[DFT (r2SCAN)] O at the Σ5 (210)[001] symmetric tilt grain boundary in fcc Al, 1.12 solute atoms per nm² (remark: this method missed its lab check): segregation energy at the most stable site, relative to the most stable site in bulk Al (negative = bound) = -0.23 eV